First-principles data

hexagonal BN, complex formed by antisite nitrogen on the boron sublattice and oxygen substituting for nitrogen (NB–ON), at the measured lattice, charge -1, Cs symmetry, atom: the defect's O, with 2 B as neighbours by r2SCAN → bond angle B-O-B 123 degrees